Computed values

- hexagonal La2O3 (P-3m1), vanadium (V, which isn't a vacancy) on La's site, charge +1, spin 1/2, about Cs symmetry, nucleus: V with 4 O at 1.77 to 1.86 Å, part of the defect and with the most spin: r2SCAN on HSE06 geometries (remark: transition-metal guests' couplings missed their lab check; the orbital term is left out, and may be large) isotropic part of the ⁵¹V A tensor -78.8 MHz, ⁵¹V anisotropic hyperfine coupling constant b (A$_∥$ = A$_{iso}$ + 2b) -97.7 MHz
- 4H-SiC (P63mc), vanadium (V, which isn't a vacancy) on Si's site next to a vacancy of Si, 4H polytype, charge -2, spin 1/2, on the hexagonal site of Si and the quasi-cubic site of Si, about C1 symmetry, nucleus: V with 4 C at 1.77 to 2.08 Å, part of the defect, 4.38 Å from the atom with the most spin: PBEsol on HSE06 geometries (remark: transition-metal guests' couplings missed their lab check; the ground state is unsure; the orbital term is left out, and may be large) isotropic part of the ⁵¹V A tensor 0.39 MHz, ⁵¹V anisotropic hyperfine coupling constant b (A$_∥$ = A$_{iso}$ + 2b) 1.37 MHz
- Si, vanadium interstitial neighboring a substitutional Au atom, charge +2, spin 1, about C2v symmetry, nucleus: V with 9 Si at 2.45 to 2.77 Å and 1 Au at 2.75 Å, part of the defect and with the most spin: HSE06 (remark: transition-metal guests' couplings missed their lab check; the orbital term is left out, and may be large) isotropic part of the ⁵¹V A tensor -86.0 MHz, ⁵¹V anisotropic hyperfine coupling constant b (A$_∥$ = A$_{iso}$ + 2b) 9.97 MHz